Calculated properties

Sn-site Nb in SnTi₃ in Pm-3m, no. 221 (1 out of 8) was studied in r2SCAN meta-GGA, where its DOS near E_F (about ±0.4 eV) equals 1.248 states/eV per atom.
Within r2SCAN meta-GGA, a neutral Zr vacancy (site 2 of 3) in Zr5TiN6 in C2/m (36-atom cell, from the pure elements) (remark: doubtful) is found to have a ΔE_f of 2.46 eV.
a (100)-oriented Co₃Mn₄Ni surface in I4/mmm, no. 139 (4.0 Å thick) was studied in r2SCAN meta-GGA, where its DOS near E_F (about ±0.2 eV) equals 0.576 states/eV per atom and its highest spin moment of any atom equals 3.721 μB.
a (100)-oriented AlCu₂LaMg surface in I-4m2, no. 119 (8.3 Å thick) was studied in r2SCAN meta-GGA, where its WF equals 3.42 eV.
Within r2SCAN meta-GGA, Ru substituting for Rh in ThCr2Si2-type BaRh2As2 in I4/mmm (10% Ru) is found to have a DOS near E_F (about ±0.4 eV) of 0.609 states/eV per atom.
Within GGA-PBEsol, Al₄Fe₇Ga in P-3m1, no. 164 is found to have a DOS near E_F (about ±0.4 eV) of 0.822 states/eV per atom, a spin polarization ratio near the Fermi energy of -30.38 %, a polycrystalline shear modulus in the Voigt-Reuss-Hill approximation of 74.64 GPa, an E_VRH of 192.7 GPa, a second-order elastic constant C11 of 310.7 GPa and a second-order elastic constant C12 of 103.3 GPa.
Within r2SCAN meta-GGA, the (0001) surface of Sc4Rh2Ga in R-3m (21.8 Å film) is found to have a mean nearest-neighbour distance of 2.744 Å, a slab thickness between the outermost nuclei of 20.28 Å and a minimum nearest-neighbour distance of 2.718 Å.
Ca-site Hf in CaPt₄Si₂ in P4₂/mnm, no. 136 (1 out of 4) was studied in HSE06 hybrid DFT (remark: doubtful: it includes the strain energy of another functional's geometry), where its energy of substitution equals 0.53 eV.
Within HSE12, O-site F in Cs₄O₄Pt in I4/m, no. 87 (1 out of 16) is found to have a DOS near E_F (about ±0.4 eV) of 0.282 states/eV per atom.
As₅Ba₃Hf₃P in Cm, no. 8 was studied in GGA-PBEsol, where its polycrystalline longitudinal sound velocity equals 4.113 km/s, its transverse acoustic velocity v_T in polycrystalline form equals 2.344 km/s and its Debye temperature Θ_D from the average sound velocity equals 264.5 K.
Within r2SCAN meta-GGA, Co₃Ni₃V in P6₃/m, no. 176 (remark: doubtful) is found to have a net magnetization of 0.78 μB/atom.
AsI₆Li₂Tl in R-3, no. 148 was studied in GGA-PBEsol, where its electron band mass equals 0.47 m0.
Ga₂InP₃ in C2/m, no. 12 was studied in HSE06 hybrid DFT, where its minimum nearest-neighbour distance equals 2.193 Å.
Within r2SCAN meta-GGA, MnRu₅ in P2/m, no. 10 is found to have a net magnetization of 0.27 μB/atom.
a (110)-oriented Au₂Sn surface in I4/mmm, no. 139 (13.1 Å thick) was studied in DFT-LDA (remark: doubtful), where its DOS near E_F (about ±0.2 eV) equals 0.352 states/eV per atom.
Within HISS, a (100)-oriented AuGe₂Zr₂ surface in P4/mbm, no. 127 (13.6 Å thick) (remark: doubtful: it includes the strain energy of another functional's geometry) is found to have a surface formation energy of 1.72 J/m^2.
Within HSE06 hybrid DFT, the (100) surface of IrBiS in Pca21 (12.3 Å film) (remark: doubtful: it includes the strain energy of another functional's geometry) is found to have a surface formation energy of 1.03 J/m^2.
ordered In₀.₅Ga₀.₅AlS₃ in R3, no. 146 was studied in GGA-PBEsol, where its polycrystalline longitudinal sound velocity equals 6.261 km/s, its transverse acoustic velocity v_T in polycrystalline form equals 3.317 km/s and its Debye temperature Θ_D from the average sound velocity equals 417.7 K.
a (110)-oriented Ag₃AuY₂ surface in P4mm, no. 99 (7.8 Å thick) was studied in r2SCAN+SOC, where its DOS near E_F (about ±0.2 eV) equals 0.671 states/eV per atom.
A neutral vacant Cl site (site 2 of 2) in BrCl₂Cs₄H in P2/m, no. 10 (32-site supercell) was studied in r2SCAN meta-GGA, where its average outward displacement of the defect's nearest neighbors equals 0.117 Å and its largest displacement of a host atom equals 0.130 Å.
Within DFT-LDA, MoS₂Se₂Ti in Pm, no. 6 is found to have a DOS near E_F (about ±0.4 eV) of 0.295 states/eV per atom.
Within GGA-PBEsol, neutral antisite K on the Rb sublattice (next to 4 Bi, 3 Na and 4 Rb) in ordered Rb₁.₅K₀.₅NaBi in P3m1, no. 156 (vs. pure elements, 32 atoms/cell) is found to have a ΔE_f of -0.02 eV.
Within LDA (VWN), AgRh₂Si in P4/mmm, no. 123 is found to have a DOS near E_F (about ±0.2 eV) of 0.475 states/eV per atom and an average band velocity magnitude at E_F of 5.201 10⁵ m/s.
Within HSE06 hybrid DFT, Na-site Pb in AlCl₆Fr₂Na in Fm-3m, no. 225 (1 out of 4) is found to have a calculated maximum gap around the Fermi energy of 4.772 eV, a calculated electronic gap between occupied and empty levels of 0.000 eV, a total magnetization of the cell of 1 μB and a highest spin moment of any atom of 0.316 μB.
a (001)-oriented LaP₅Y₄ surface in Immm, no. 71 (10.0 Å thick) was studied in HSE06 hybrid DFT, where its WF equals 3.76 eV.
The (010) surface of CaLaAgTe3 in P21/m (6.5 Å film) was studied in HISS+SOC, where its calculated minimum direct energy gap equals 1.385 eV.
Within r2SCAN meta-GGA, a (010)-oriented Te₃Ti₂ surface in C2/m, no. 12 (7.5 Å thick) is found to have a surface formation energy of 0.70 J/m^2.
Within TM, a (100)-oriented Co₃Pd surface in I4/mmm, no. 139 (7.2 Å thick) is found to have a WF of 4.66 eV.
a (100)-oriented ordered K₀.₂Na₀.₈I surface in Immm, no. 71 (9.2 Å thick) was studied in HSE12 (remark: doubtful: it includes the strain energy of another functional's geometry), where its surface formation energy equals 0.19 J/m^2.
a (001)-oriented Cu₂Li₂S₄Ti surface in I-42m, no. 121 (16.8 Å thick) was studied in r2SCAN+rVV10, where its calculated minimum direct energy gap equals 2.034 eV.
La-site Zr (next to 4 Ag, 6 La and 4 Zn) in AgLa₄Zn₃ in P4/mmm, no. 123 (1 out of 16) was studied in r2SCAN meta-GGA, where its a equals 3.688 Å, its unit-cell edge length c equals 15.21 Å, its average distance from the dopant site to its 14 nearest neighbors equals 3.300 Å and its volumetric strain based on volume per atom equals -3.492 %.
Within PET-OMat-S (machine-learned potential), Nb4B2SnGe in P-6m2 is found to have a B_0 of 155 GPa.